| Formula | Space group | Method | Result |
|---|---|---|---|
| YNi2Sn2 | I4/mmm | DFT (r2SCAN) | Ni–Sn nearest-neighbor distance 2.48 Å; Y–Sn nearest-neighbor distance 3.37 Å |
| Cs$_{2}$TlIF$_{2}$ | P4/mmm | r2SCAN+rVV10 | Tl–F nearest-neighbor distance 2.53 Å; Cs–F nearest-neighbor distance 3.12 Å; Tl–I nearest-neighbor distance 3.82 Å |
| Y$_{2}$Sb | P4/nmm | r2SCAN+rVV10 | Y–Sb nearest-neighbor distance 3.11 Å; shortest Y–Y bond length 3.16 Å |
| Sr4Sn2Se9 | Pbam | r2SCAN+rVV10 | shortest Se–Se bond length 2.43 Å; Sn–Se nearest-neighbor distance 2.53 Å; Sr–Se nearest-neighbor distance 3.13 Å |
| BaAu$_{2}$As$_{4}$ | Fddd | r2SCAN+rVV10 | shortest As–As bond length 2.44 Å; Au–As nearest-neighbor distance 2.46 Å; Ba–Au nearest-neighbor distance 3.42 Å |
| LaBiSe$_{3}$ | Cmcm | r2SCAN+rVV10 | Bi–Se nearest-neighbor distance 2.83 Å; La–Se nearest-neighbor distance 2.97 Å |
| C$_{7}$H$_{12}$Cl$_{3}$NO$_{4}$S | P-1 | r2SCAN+rVV10 | H–O nearest-neighbor distance 1.02 Å; H–N nearest-neighbor distance 1.03 Å; C–H nearest-neighbor distance 1.09 Å; C–O nearest-neighbor distance 1.22 Å; shortest C–C bond length 1.52 Å; C–Cl nearest-neighbor distance 1.77 Å |
| Cs2H6TeO6Cl2 | P21/c | DFT (r2SCAN) | H–O nearest-neighbor distance 0.98 Å; Te–O nearest-neighbor distance 1.92 Å; H–Cl nearest-neighbor distance 2.07 Å; Cs–O nearest-neighbor distance 3.19 Å |
| NaMn$_{5}$Se$_{8}$ | Cm | DFT (r2SCAN) | Mn–Se nearest-neighbor distance 2.50 Å; Na–Se nearest-neighbor distance 3.22 Å |
| dry ice (carbon dioxide) | - | r2SCAN+rVV10 | C–O nearest-neighbor distance 1.16 Å |
| CaPb$_{2}$Sn$_{3}$Te$_{6}$ | C2/m | r2SCAN+rVV10 | Sn–Te nearest-neighbor distance 3.15 Å; Ca–Te nearest-neighbor distance 3.19 Å; Pb–Te nearest-neighbor distance 3.23 Å |
| MoNi$_{5}$Pt$_{6}$ | Cmmm | DFT (r2SCAN) | Ni–Pt nearest-neighbor distance 2.62 Å; Mo–Pt nearest-neighbor distance 2.65 Å |